DFT results

DFT-HSE06 run on (10-10) Sc8Te surface (#189), 21.7 Å slab finished: electron work function = 3.40 eV
DFT-PBEsol run on (010) PtPdTe2Se2 surface (#7), 13.0 Å slab finished: electron work function = 4.52 eV
PBEsol+SOC run on (100) CoNi2Cu surface (#139), 5.2 Å slab finished: electron work function = 4.93 eV
optB88-vdW run on PtSnNb2S8, point defect Pt_Nb× (site 2 of 2) in a sheet, 36-atom supercell finished: electron work function = 5.85 eV
DFT-PBEsol run on Hf4CuZn (P4/mcc), (101) surface, 7.9 Å film finished: electron work function = 3.88 eV
DFT (LDA) run on (001) LaIr4Ge6 surface (#121), 8.9 Å slab finished: electron work function = 4.84 eV
r2SCAN+rVV10 run on FeNiSe4 (#12), two-dimensional structure, 1-layer slab finished: electron work function = 5.29 eV
DFT-PBEsol run on (100) PdCuGa surface (#107), 6.2 Å slab finished: electron work function = 4.49 eV
DFT-r2SCAN run on (10-11) ζ-V4C3 surface, 5.0 Å slab finished: electron work function = 4.78 eV
DFT-HSE06 run on InGaBi2, (110) film, about 13 Å thick (on the ordered crystal's own axes), with Sb for the outermost Bi finished: electron work function = 4.17 eV
DFT-PBEsol run on NpAs2 (P4/nmm), (100) surface, 5.9 Å film finished: electron work function = 3.91 eV
DFT-PBEsol run on Zr2TiCu, (110) film, about 11 Å thick finished: electron work function = 3.90 eV
MS0 run on (100) Mg2YIn3 surface (#65), 9.0 Å slab finished: electron work function = 3.84 eV
MS-PBEl run on (100) La5Ir2Zn5 surface (#12), 11.5 Å slab finished: electron work function = 2.46 eV
r2SCAN+SOC run on (110) Ta8Rh surface (#139), 13.6 Å slab finished: electron work function = 4.85 eV
SOGGA run on Cu8Al, (100) thin film, ~8 Å thick ({110} of the parent cubic lattice), outermost Cu replaced by Ni finished: electron work function = 4.58 eV
DFT-r2SCAN run on (10-10) MgLaRu surface (#189), 18.8 Å slab finished: electron work function = 2.74 eV
optPBE-vdW run on Pd2Au5Ag2, (001) thin film, slab thickness of about 8 Å, indexed in the ordered cell, Au atoms nearest the surface replaced with Cu finished: electron work function = 4.61 eV
DFT-HSE06 run on (10-10) Ba2LaAg6 surface (#191), 7.2 Å slab finished: electron work function = 2.79 eV
r2SCAN+SOC run on (100) BaMgPt2Al surface (#119), 4.3 Å slab finished: electron work function = 2.61 eV
DFT-r2SCAN run on (001) LaPd4Sn2 surface (#136), 4.2 Å slab finished: electron work function = 4.04 eV
DFT (LDA) run on (010) Ba2Bi2O2Te3 surface (#12), 6.5 Å slab finished: electron work function = 4.21 eV
DFT (LDA) run on (110) TaWMo surface (#107), 13.5 Å slab finished: electron work function = 4.52 eV
rVV10 run on ordered Hf0.5Zr0.5VS4 (#12), two-dimensional structure, 1-layer slab finished: electron work function = 6.06 eV
optB88-vdW run on Mg4IrCu2, (0001) thin film, slab thickness of about 14 Å, indexed in the ordered cell, Mg atoms nearest the surface replaced with In finished: electron work function = 4.56 eV
DFT-r2SCAN run on (0001) Pt2AgTe3 surface (#164), 15.5 Å slab finished: electron work function = 4.73 eV
HSE03 run on (110) HfZr2NbN4 surface (#123), 4.5 Å slab finished: electron work function = 2.78 eV
N12 run on (100) BaGa3Al surface (#107), 11.4 Å slab finished: electron work function = 3.16 eV
DFT-PBEsol run on (001) Y6Ru5Ag surface (#71), 14.3 Å slab finished: electron work function = 3.68 eV
DFT-r2SCAN run on (11-20) SrPt2Si surface (#180), 4.1 Å slab finished: electron work function = 3.05 eV
HSE12s+SOC run on (100) NbW2Mo3 surface (#65), 9.0 Å slab finished: electron work function = 4.69 eV
DFT (LDA) run on ZrTaSn2Se8 (P2/m), sheet, 2 layers (remark: doubtful: the cells may differ in a second way, such as a distortion that only some of them made, so their differences needn't come from the stated change) finished: electron work function = 5.77 eV